HfTi4In3 in P4/mmm by DFT (r2SCAN) -> principal EFG component V_zz at the Hf site -25.3 ×10²¹ V/m², η of the EFG at Hf 0.10, unsigned quadrupole coupling constant (QCC) of Hf 2061 MHz, highest zero-field quadrupole resonance frequency of the Hf nuclei 441 MHz, principal EFG component V_zz at the Ti site -3.07 ×10²¹ V/m², η of the EFG at Ti 0.13
orthorhombic CuGeO3 in Pmma by r2SCAN+U+rVV10 -> principal EFG component V_zz at the Cu site -13.9 ×10²¹ V/m², η of the EFG at Cu 0.16, unsigned quadrupole coupling constant (QCC) of Cu 74.1 MHz, highest zero-field quadrupole resonance frequency of the Cu nuclei 37.2 MHz, principal EFG component V_zz at the Ge site -3.94 ×10²¹ V/m², η of the EFG at Ge 0.02
orthorhombic AlTaZr₂ in Pmmm by DFT (r2SCAN) -> principal EFG component V_zz at the Zr site 0.92 ×10²¹ V/m², η of the EFG at Zr 0.71, unsigned quadrupole coupling constant (QCC) of Zr 3.93 MHz, highest zero-field quadrupole resonance frequency of the Zr nuclei 1.09 MHz, principal EFG component V_zz at the Ta site -17.8 ×10²¹ V/m², η of the EFG at Ta 0.54
monoclinic GaBiO₃ in P2₁/c by DFT (r2SCAN) -> principal EFG component V_zz at the Bi site -43.6 ×10²¹ V/m², η of the EFG at Bi 0.44, unsigned quadrupole coupling constant (QCC) of Bi 445 MHz, highest zero-field quadrupole resonance frequency of the Bi nuclei 73.0 MHz, principal EFG component V_zz at the Ga site 7.91 ×10²¹ V/m², η of the EFG at Ga 0.31